DFT results

crystal, symmetry, method, remark, result
Ca4SeS5, Cm, OFR2, -, hole mass (harmonic mean over directions) 0.391 m_e
Na1 P1 Rb2, "P6_3/mmc, no. 194", PBEsol, doubtful, hole mass (harmonic mean over directions) 1.049 m_e
Ba2CdTe2F2, P-4m2, PBEsol, -, hole mass (harmonic mean over directions) 0.598 m_e; shear modulus (Hill average) 20.62 GPa; Young's modulus (Hill average) 53.29 GPa; elastic constant C11 81.88 GPa; elastic constant C12 23.38 GPa
B1 In2 P3, "I-4m2, no. 119", r2SCAN, -, hole mass (harmonic mean over directions) 0.194 m_e
Na2InGaH4, Amm2, LDA, -, hole mass (harmonic mean over directions) 0.246 m_e
I4 In1 Na1, "I-4, no. 82", r2SCAN, -, hole mass (harmonic mean over directions) 1.327 m_e
Ga2SiSe, I-42d, TM, doubtful: the cell isn't fully relaxed, hole mass (harmonic mean over directions) 0.205 m_e
ordered Na0.25Li0.75Cl, "Imm2, no. 44", AM05, -, hole mass (harmonic mean over directions) 1.228 m_e
Au1 P1 S2, "Pm, no. 6", vdW-DF2, doubtful, hole mass (harmonic mean over directions) 1.056 m_e
Al3 As2 N1, "Cmc2_1, no. 36", r2SCAN, -, hole mass (harmonic mean over directions) 0.521 m_e; shear modulus (Hill average) 59.60 GPa; Young's modulus (Hill average) 150.7 GPa; highest zone-centre vibration of the computed cell 629.8 cm⁻¹; energy of mixing from AlN and AlAs in the P63mc structure 154.0 meV/atom; Poisson's ratio (Hill average) 0.264
Au1 I2 K1, "C2/m, no. 12", PBEsol, -, hole mass (harmonic mean over directions) 1.256 m_e; shear modulus (Hill average) 4.24 GPa; Young's modulus (Hill average) 10.44 GPa; Poisson's ratio (Hill average) 0.232; longitudinal speed of sound in a polycrystal 1.554 km/s
Au1 Cs5 I4, "I4/mmm, no. 139", r2SCAN, -, hole mass (harmonic mean over directions) 1.513 m_e